DFT results

crystal	symmetry	case	method	ionisation energy [eV]
Cu3Sn(PO4)4(010) slab	Pm	terminated by 2 O, with Cu2P2O4 beneath, from the bulk band edges	r2SCAN meta-GGA	8.22
AgCd2GaS4(110) slab	I-42m	S-terminated, with 2 Cd beneath, from the bulk band edges	HSE06 hybrid DFT	6.56